When a pair made of a boron atom occupying an aluminum lattice site and a lithium atom occupying an aluminum lattice site in wurtzite aluminum nitride [P6_3mc, No. 186] (charge -2, C1 symmetry, local vibrational mode: the only one, mainly a stretch of N-B) is calculated with r2SCAN (remark: may lie within the host's longitudinal optical band), the fractional contribution of the defect's boron atom to the kinetic energy of the mode is 0.36, the fraction of the mode's kinetic energy on one N atom 1.54 Å from the defect B atom is 0.28, the fraction of the mode's kinetic energy on one N atom 1.73 Å from the defect B atom is 0.03, the fraction of the mode's kinetic energy on one N atom 1.70 Å from the defect B atom is 0.03, the fraction of the mode's kinetic energy on one N atom 1.74 Å from the defect B atom is 0.02 and the vibration angle of the defect's B atom with respect to the c-axis is 67 degrees.
When grain boundary diffusion of Mg in bcc Mo along the Σ5(310)[001] symmetric tilt boundary is calculated with r2SCAN (remark: this method missed its lab check; may depend on the cell's width), the Arrhenius activation energy for diffusion along [001], including any point-defect formation term is 2.99 eV, the Arrhenius activation energy for diffusion along [1-30], including any point-defect formation term is 2.99 eV, the activation energy difference relative to bulk diffusion, along the easiest direction is -1.33 eV and the activation energy in the easiest direction minus the bulk value, plus the segregation energy is -1.56 eV.
We ran r2SCAN+rVV10 on the etch reaction SnF4(s) + 2 NH3(g) → SnF2(NH2)2(g) + 2 HF(g) of bulk SnF4 crystal [I4/mmm] and found that its overall reaction energy per atom removed is 2.93 eV.
We ran r2SCAN+rVV10 on rescaled rev-vdW-DF2 geometries on the Ru_Ti defect 3.1 Å beneath the Si/Ti-terminated (210) surface of TiSi (a > c > b) (remark: the same calculation in rev-vdW-DF2 missed its lab check on pure metals) and found that its reaction energy ΔE for host + Ru(s) → Ru-substituted host + Ti(s) is 1.38 eV and its E_seg (vs. equivalent site 5.1 Å deep, negative when this site is preferred) is -0.04 eV.
When tetragonal titanium aluminide (TiAl) [P4/mmm, No. 123] (L1_0, shear on (110) along [1-10] with the remaining stress components relaxed to zero) is calculated with r2SCAN (remark: run without spin, though a magnetic state lies lower at the highest stress), the strain energy at 21% shear strain is 94.2 meV per atom, the strain energy at 22.5% shear strain is 106.9 meV per atom, the strain energy at 24.5% shear strain is 123.1 meV per atom and the strain energy at 28% shear strain is 148.7 meV per atom.
When the reaction Si-H* + Pt(acac)2 → Si-Pt(acac)* + Hacac (ligand exchange on a hydrogen-ended surface) on H-terminated Si(100)-(2×1) with one H per dimer atom (cell area 1.18 nm²) is calculated with r2SCAN+rVV10, the reaction-induced change in the cell's outward surface dipole, with any gaseous byproduct removed, relative to the surface before the step is 0.40 e Å.
We ran B3LYP-D4/C-PCM on the second transition state in the aqueous cleavage of the Si-H bond of Si(SiH3)3-H (a cluster model of silicon) by F⁻ (1 further explicit water, etchant at 1 mol/L, associative path; at this point: Si-H breaks and H transfer) and found that its Si–H distance to the leaving group is 2.480 Å and its magnitude of the imaginary frequency ν‡ is 1678 1/cm.
When an In atom (bonded to 6 O at 2.09 to 2.24 Å) in amorphous In-Ga-Zn oxide (In:Ga:Zn = 2:1:3) (defect-free, quenched sample 4) is calculated with r2SCAN with semicore states (remark: such values missed their lab check, which had only other elements; a learned potential made the glass), the C_Q (e²qQ/h) of ¹¹⁵In is -164 MHz.
When a C atom (bonded to O and W; one of 3 alike) of intact adsorbed W(CO)6 on pristine β-Si3N4(0001) (at a coverage of 0.67/nm²) is calculated with HSE06 ΔSCF on r2SCAN+rVV10 geometries (remark: its lab check passed, but had no case like this; the surface is metastable, as it has a lower form), the BE(C 1s) relative to E_vac of the surface prior to adsorption (single-line experimental calibration) is 290.53 eV.
When bulk GaAs (F-43m) in which 3.12% of the arsenic sites are occupied by tin (impurity density 6.9×10²⁰ cm⁻³) (periodic dopants in charge state q = 0, undoped lattice parameters from r2SCAN, w/o SOC) is calculated with TASK on r2SCAN geometries (remark: not checked against measurements), the hole–dopant coupling strength (RMS matrix element × cell volume, Δk = 0.55 Å⁻¹, 0.27 eV from the VBM) is 160 eV Å³.
We ran r2SCAN on an In atom (bonded to 6 O; to 5 O without the defect; 2.75 Å from the defect) at interstitial H (charge -1; as a hydroxyl; nearest metals Ga at 2.5 Å, Ga at 2.6 Å, Ga at 2.6 Å, In at 2.8 Å and In at 2.8 Å) in amorphous multicomponent oxide with In, Ga and Zn cations in a mole ratio of 3:2:1 (remark: such values missed their lab check, which had only other elements; a learned potential made the glass; it may ionize in a larger cell; metals trap two of the electrons, and in HSE06 such forms are almost never as stable as charge +1; includes a lasting rearrangement of the glass) and found that its C_Q (e²qQ/h) of ¹¹⁵In is 184 MHz and its EFG tensor asymmetry is 0.34.
We ran PBEsol on HSE06 geometries on Zn on Al's site next to a vacancy of O in α-Al2O3 [R-3c] (charge +2, spin 1/2, about C1 symmetry, nucleus: Al with 6 O at 1.84 to 2.00 Å, 1.87 Å from the atom with the most spin) and found that its ²⁷Al quadrupolar coupling constant is 2.30 MHz and its spin density integrated over the atom's Voronoi cell is -0.001 electrons.
When the ligand-exchange pathway from HfI4 + Al(C2H5)3 to Hf(C2H5)I3 + Al(C2H5)2I in the gas phase is calculated with PW6B95-D3(BJ)//ωB97X-D3(BJ) (remark: not checked against measurements), the ΔH of reaction at 298 K is 6.5 kJ mol⁻¹.
We ran r2SCAN+rVV10 on the band of the bend of OH bonded to two Zn (one mode per cell) at the reacting site before the step O-H* + SiH3(NiPr2) → O-SiH3* + HNiPr2 on amorphous InGaZnO4 surface with 6.9 OH groups per nm² (1.2 nm² surface cell) (remark: not checked against measurements; one small patch, and a learned potential made the glass) and found that its absolute IR intensity A per cell (E-field perpendicular to the surface) is 2.3 km/mol.
When the reaction 1/2 H2(g) → H(surface) on Ge(110), with one H on each top Ge atom, after adsorbing 1.5 H per nm² (1.36 nm² cell) is calculated with rev-vdW-DF2//r2SCAN+rVV10 (remark: r2SCAN+rVV10 missed its lab check on metals; a rebuilt layer, which a real surface needn't reach), the mean reaction energy between zero coverage and this coverage is 0.32 eV.
We ran PBEsol on the band of the antisymmetric deformation of CH3 bonded to O (2 modes per cell) at the reacting site after the step O-H* + SiMe3(OMe) → O-SiMe2(OMe)* + CH4 on amorphous SiO2 with 4.1 OH per nm² (1.5 nm² cell) (remark: not checked against measurements; one small patch, and a learned potential made the glass; the product may have lower forms; rough, from few k-points) and found that its per-cell infrared absorption intensity summed over x and y in the surface plane is 12 km/mol.
When the InCl3/monoclinic ZrO2(-111) adsorption system, bare surface (molecular adsorption, coverage 0.75 nm⁻²) is calculated with RPBE-D3//r2SCAN+rVV10 (remark: not checked against measurements; counts from the monomer, though the vapour can be largely dimers), the adsorption energy, negative when adsorption is favourable is -2.24 eV.
We ran DD-r2SCAN on Zn on B's site in BN [F-43m] (net spin 1 μB at charge 0 and 0 μB at charge -1) and found that its mass-weighted structural difference ΔQ = (Σ m_i ΔR_i²)^½ between charge states 0 and -1 is 0.52 amu^½ Å and its largest single-atom relaxation between charge states 0 and -1 is 0.05 Å.
When the reaction Al(CH3)(Cp)* → Al(CH3)* + (Cp)* on Al/Cu-terminated θ-CuAl2(101) is calculated with rev-vdW-DF2 (remark: this method missed its lab check), the activation energy from the adsorbed reactant is 0.20 eV.
We ran ωB97X-D3(BJ) on the abstraction reaction Cu(iPr-amd) + NH2 -> Cu(CH3CH(CH3)NC(CH2)NCH(CH3)CH3) + NH3 (gas phase) (iPr-amd: N,N'-diisopropylacetamidinate) and found that its Hirshfeld partial charge on the Cu atom of the first product is 0.37 e, its newly formed N–H bond distance in product 2 is 1.01 Å, its Mayer bond order of the second product's new nitrogen–hydrogen bond is 1.00 and its Hirshfeld charge on N in the second product is -0.33 e.
When an O atom (bonded to 1 Ga and 2 Zn; 2.97 Å from the defect) at interstitial H (charge -1; as a hydroxyl; nearest metals Ga at 2.4 Å, Zn at 2.4 Å, Zn at 2.5 Å, Zn at 2.6 Å and Zn at 2.7 Å) in a-Ga-Zn-O (cation ratio Ga:Zn = 1:2) is calculated with r2SCAN (remark: not checked against measurements; a learned potential made the glass; metals trap two of the electrons, and in HSE06 such forms are almost never as stable as charge +1; without the cell's charged background, about 0.2 eV higher per unit of positive charge; with the core hole its sign may differ), the initial-state O 1s core-level binding energy shift relative to the O average in the defect-free film is -0.37 eV and the O 1s binding energy shift in the initial-state approximation, relative to the same atom without the defect is -0.17 eV.
When chromium in an interstitial position in zinc-blende gallium arsenide (charge state +1, 5 unpaired electrons) is calculated with PBEsol (partly with r2SCAN force constants) + T-matrix (remark: not checked against measurements; the defect's scattering is probably a little low; a charged defect's resonance can depend on the cell's size; leaves out scattering by the defect's spin or reorientation), the frequency of the lowest phonon-scattering resonance, sharp or broad, determined from scattering phase shifts is 3.2 THz.
When a cadmium atom occupying a lithium lattice site in ferroelectric lithium niobate [R3c, No. 161] is calculated with DD-RSH-CAM (remark: this method missed its lab check on levels), the zero-phonon energy for hole capture at a centre of charge 0 is 5.34 eV, the d_FC (hole capture, initial charge state 0) is 0.99 eV, the average phonon energy ⟨ħω⟩ for hole trapping at a defect of charge 0 is 88 meV, the lower bound on the electron–phonon coupling strength (Huang–Rhys S) for hole capture at defect charge 0 is 11.2, the classical activation barrier to radiationless hole capture at a centre of charge 0 is 4.80 eV and the peak photon energy emitted if hole capture by the 0 charge state is radiative is 4.35 eV.
When a bromine atom occupying a sulfur lattice site in cubic ordered ZnSe0.25S0.75 [P-43m, No. 215] (ordered phase of the alloy) is calculated with HSE06 + a hydrogenic model with r2SCAN's band mass (remark: the host's gap may be too narrow; this method missed its lab check), the (+1/0) level relative to the valence band maximum is 3.00 eV and the (+1/0) level's depth below the conduction band minimum is 0.03 eV.